DFT results

At the PET-OMAD-S (machine-learned potential) level, rhombohedral In7P6Sb (R3m) (+1.5% shear strain between [1-100] and [11-20]) shows a strain energy per atom of 0.509 meV/atom and a shear stress component of 0.415 GPa.
According to MACE-MPA-0 (machine-learned potential), rhombohedral GeSSnTe (R3m) (+2.4% biaxial strain in the (0001) plane) has a strain energy per atom of 5.383 meV/atom and a mean biaxial stress (tension positive) of 1.255 GPa.
According to DFT (PBEsol), B1 BaO (+1% biaxial strain in the (110) plane, other dimensions held) has a strain energy per atom of 2.082 meV/atom and a mean biaxial stress (tension positive) of 1.713 GPa.
According to PET-OMAD-S (machine-learned potential), orthorhombic HfIr4Ti3Y2 (C222) (-1.6% uniaxial strain along [100]) has a strain energy per atom of 2.251 meV/atom and an axial stress under uniaxial loading (tensile positive) of -2.287 GPa.
According to r2SCAN meta-GGA, rhombohedral ordered Ga0.5Al0.5N (R3m) (+3.6% biaxial strain in the (0001) plane) has a strain energy per atom of 39.95 meV/atom and a mean biaxial stress (tension positive) of 15.43 GPa.
At the r²SCAN+D3(BJ) level, Sb4Se4BrCl3 (P3m1) (-1.2% uniaxial strain along [1-100]) shows a strain energy per atom of 0.597 meV/atom and an axial stress under uniaxial loading (tensile positive) of -0.565 GPa.
At the PET-MAD-S 1.6+D3(BJ) (machine-learned potential) level, WSTe (R3m) (-0.5% biaxial strain in the (0001) plane) shows a strain energy per atom of 0.668 meV/atom and a mean biaxial stress (tension positive) of -1.032 GPa.
According to r²SCAN+rVV10, monoclinic ordered In0.5Ga0.5As (Cm) (-0.75% biaxial strain in the (001) plane) has a strain energy per atom of 1.035 meV/atom and a mean biaxial stress (tension positive) of -0.886 GPa.